DFT results

According to SevenNet-0 (machine-learned potential), a (010)-oriented surface of Ge<sub>2</sub>N<sub>2</sub>O in #9 (d<sub>slab</sub> = 5.4 Å) has a surface energy of 1.01 J/m². According to SevenNet-0 (machine-learned potential), NbW in #65 has a volume of 17.1 Å³ per atom. At the PET-MAD-S 1.6 (machine-learned potential) level, a neutral silicon antisite on the germanium site in GeSi<sub>2</sub> in #164 (in-plane biaxial strain of +1%, (0001) orientation (pseudocubic {111}), 24-atom simulation cell, Si-rich growth conditions) shows a defect formation energy of 0.02 eV. At the MACE-MPA-0 (machine-learned potential) level, tellurium at the arsenic position in B<sub>3</sub>As<sub>2</sub>Sb in #44 (substituted fraction x = 1/10) shows a substitution energy of 1.62 eV. At the PBE+D3 level, a 2D slab of BiSbTe<sub>3</sub> in #12 (1L nanosheet) shows a cleavage energy of 0.42 J/m². According to GGA-PBEsol, a (010)-oriented surface of W<sub>3</sub>Mo<sub>2</sub> in #69 (d<sub>slab</sub> = 6.7 Å) has a work function of 4.90 eV. At the GGA-PBE level, a neutral arsenic monovacancy (site 1 of 2) in Al<sub>3</sub>PAs<sub>2</sub> in #9 (36-atom host supercell, chemical potentials taken from the elemental phases) (remark: doubtful: it includes the strain energy of another functional's geometry) shows a defect formation energy of 3.76 eV. At the GGA-PBE level, zinc at the lithium position in ScLiSn in #216 (substituted fraction x = 1/8) shows a density of states within about 0.4 eV of the Fermi level of 0.269 states/eV per atom. At the GGA-PBEsol level, the (010) surface of Fe2Co in Fmmm (4.0 Å film) shows a work function of 4.90 eV. At the PBEsol+D3(BJ) level, a (10-10)-oriented surface of wurtzite ZnO (d<sub>slab</sub> = 11.4 Å) (remark: doubtful: it includes the strain energy of another functional's geometry) shows a surface energy of 1.20 J/m². According to r2SCAN meta-GGA, the (001) surface of rock-salt AgCl in Fm-3m (5.5 Å film) has a mean distance to the nearest neighbour of 2.710 Å, a distance between the film's outermost nuclei of 3.027 Å and a shortest distance between two atoms of 2.710 Å. According to GGA-PBEsol, SnSi<sub>3</sub>C<sub>4</sub> in #215 has a mean electronic relative permittivity of 8.017, a long-wavelength refractive index (mean over directions) of 2.831 and a birefringence (extraordinary less ordinary index) of 0.000.